formula, symmetry, case, functional, remark, result
GeSiO4, C2221, -, DFT-PBEsol, -, average volume per atom 14.5 Å^3/atom
Ti2NO, R-3m, "(11-20) surface plane, 6.0 Å thick", DFT-PBEsol, -, average nearest-neighbor distance 2.013 angstrom; geometric slab thickness excluding atomic radii 4.557 angstrom; shortest interatomic distance 1.997 angstrom
ordered Sn0.25Ge0.75, Pmn21, "(100) surface plane, 8.4 Å film with H-terminated surfaces", DFT (LDA), -, EA 3.71 eV
NbTe4, P4/mcc, -, DFT-PBEsol, doubtful: it includes the strain energy of another functional's geometry, formation energy -0.28 eV per atom